We ran HSE06 on the hexagonal Al3MnSi2Y3 (10-10) surface [P-62m] (11.8 Å slab) (remark: not the ground state) and found that its density of states within about 0.2 eV of the Fermi level is 0.326 states/eV per atom, its spin polarisation near the Fermi level is -31.68 % and its largest spin moment on one atom is 3.653 μB.

We ran PBEsol+DMFT on a carbon substitutional on nitrogen (C_N) in orthorhombic AuNTi3 [Cmcm] (on 1 of 6 sublattice sites) and found that its largest lasting moment of a d shell in the paramagnet is 0.128 μB and its largest instantaneous moment of a d shell is 1.604 μB.

When hexagonal C2SiTi6 [P-6] is calculated with WC (remark: doubtful: it includes the strain energy of another functional's geometry), the formation energy is -0.55 eV per atom.

We ran PBEsol on tetragonal CoNi4Pd3 [I4/mmm] and found that its lowest optical phonon at the zone centre (negative if imaginary) is 116.5 cm⁻¹.

When a nitrogen substitutional on oxygen (N_O) (site 1 of 3) in orthorhombic O7V3 [Pmmn] (on 1 of 28 sublattice sites) is calculated with PBEsol+DMFT, the largest lasting moment of a d shell in the paramagnet is 0.982 μB and the largest instantaneous moment of a d shell is 1.669 μB.

When a free-standing 2D crystal of monoclinic S4SnTa [C2/m] (1-layer-thick film) is calculated with mBEEF (remark: doubtful: it includes the strain energy of another functional's geometry), the formation energy is -0.64 eV per atom.

We ran PBEsol on a molybdenum substitutional on titanium (Mo_Ti) (site 1 of 2) in rhombohedral Cr2HfN5Ti2 [R3m] (on 1 of 8 sublattice sites) and found that its lattice constant a is 3.025 Å, its lattice constant c is 35.75 Å, its mean distance from the doped site to its 6 nearest neighbours is 2.171 Å and its change in volume per atom is 0.232 %.

We ran rev-vdW-DF2 on the rhombohedral Al4CoNi2 (0001) surface [R-3m] (12.9 Å slab) and found that its density of states within about 0.2 eV of the Fermi level is 0.201 states/eV per atom.

When a neutral silicon-site vacancy (V_Si) in tetragonal Cu2ScSi2 [I4/mmm] (periodic cell with 25 atoms) is calculated with mBEEF, the density of states within about 0.4 eV of the Fermi level is 0.312 states/eV per atom.

We ran PBEsol on the rhombohedral GaMg3 (10-11) surface [R-3m] (10.4 Å slab) and found that its theoretical band gap is 0.00 eV.

We ran r2SCAN on the tetragonal FeGa5Ru4 (101) surface [P4/mmm] (11.7 Å slab) and found that its density of states within about 0.2 eV of the Fermi level is 0.652 states/eV per atom, its spin polarisation near the Fermi level is -28.72 % and its largest spin moment on one atom is 2.575 μB.

We ran PBEsol on a neutral zinc-site vacancy (V_Zn) in orthorhombic La3Sn2Zn2 [Immm] (35-site supercell, all Δμ = 0 relative to the elemental phases) and found that its formation energy is 1.29 eV.

We ran HSE06 on trigonal Br6CaCsIn [P312] and found that its formation energy is -1.68 eV per atom.

When the orthorhombic MoNbW3 (010) surface [Fmm2] (4.5 Å slab) is calculated with rev-vdW-DF2 (remark: doubtful: it includes the strain energy of another functional's geometry), the surface energy is 3.24 J/m².

We ran r2SCAN on tetragonal KNaNb2O6 [P4/mmm] and found that its volume is 12.5 Å³ per atom.

When orthorhombic AuGaS2 [Ibam] is calculated with rev-vdW-DF2, the mean electron effective mass is 0.23 electron masses.

When a tungsten substitutional on zirconium (W_Zr) in cubic GaRhRuZr [F-43m] (on 1 of 8 sublattice sites) is calculated with r2SCAN, the substitution energy is 2.64 eV.

We ran r2SCAN+SOC on a neutral arsenic-site vacancy (V_As) (next to 2 Mo, 1 P and 1 W) in monoclinic As3Mo2P5W2 [Cm] (36-site supercell, all Δμ = 0 relative to the elemental phases) (remark: doubtful: it includes the strain energy of another functional's geometry) and found that its formation energy is 2.96 eV.

When tetragonal Fe4NiPt3 [P4/mmm] is calculated with EAM (force field), the lowest optical phonon at the zone centre (negative if imaginary) is 54.42 cm⁻¹.

When Ta4Se3S3 [Pm] is calculated with PBEsol, the density of states within about 0.4 eV of the Fermi level is 0.385 states/eV per atom, the shear modulus (Hill average) is 56.07 GPa, the Young's modulus (Hill average) is 141.7 GPa, the highest zone-centre vibration of the computed cell is 397.7 cm⁻¹, the Poisson's ratio (Hill average) is 0.263 and the longitudinal speed of sound in a polycrystal is 4.262 km/s.

We ran MACE-MPA-0 (machine-learned potential) on the (001) surface of V4AgTe8 [F-43m] (10.9 Å film) and found that its surface energy is 0.20 J/m².

We ran r2SCAN on the tetragonal Hf5In (110) surface [P4/mmm] (8.8 Å slab) and found that its surface energy is 1.70 J/m².

We ran WC on the hexagonal Au2Nb (10-10) surface [P6/mmm] (4.0 Å slab) (remark: doubtful: it includes the strain energy of another functional's geometry) and found that its surface energy is 1.96 J/m².

We ran r2SCAN on a neutral cesium-site vacancy (V_Cs) in monoclinic Cs2Pb2STe2 [C2/m] (periodic cell with 28 atoms) and found that its largest shift of a host atom is 0.512 Å.

When an antimony substitutional on phosphorus (Sb_P) (6-fold site) in hexagonal Cr6HfP4 [P-6m2] (on 1 of 12 sublattice sites) is calculated with PBEsol (remark: doubtful), the density of states within about 0.4 eV of the Fermi level is 0.911 states/eV per atom, the spin polarisation near the Fermi level is 3.28 %, the net spin moment of the cell is 0.564 μB and the largest spin moment on one atom is 1.073 μB.

We ran r2SCAN on trigonal HgMg2Se2Te [P3m1] and found that its hole mass (harmonic mean over directions) is 0.242 m_e.

We ran r2SCAN+rVV10 on WMoSTe3 [Cm] and found that its lattice constant a is 6.886 Å, its lattice constant b is 27.88 Å and its lattice constant c is 3.443 Å.

We ran rev-vdW-DF2 on Li2PdI6 [P-31m] and found that its volume is 33.2 Å³ per atom.

We ran OFR2 on a lithium substitutional on palladium (Li_Pd) (next to 4 Ag and 8 Pd) in tetragonal AgHfPd6 [P4/mmm] (on 1 of 24 sublattice sites) and found that its density of states within about 0.4 eV of the Fermi level is 0.732 states/eV per atom.

We ran PBEsol on Na3LiH12Si8O24 [P1] (remark: doubtful: the cell isn't fully relaxed) and found that its mean electronic relative permittivity is 2.422 and its long-wavelength refractive index (mean over directions) is 1.556.

We ran SCAN+rVV10 on neutral antisite sulfur on the mercury sublattice (S_Hg) (next to 2 Cl) in monoclinic Cl4Hg2K2O3S [P21/m] (24-site supercell, all Δμ = 0 relative to the elemental phases) (remark: doubtful: it includes the strain energy of another functional's geometry) and found that its formation energy is 2.74 eV.

We ran AM05 on L12 Pd3Ti (remark: doubtful: the average over energy may be far from the value at the Fermi level itself, and can even change the other way) and found that its density of states within about 0.4 eV of the Fermi level is 0.887 states/eV per atom.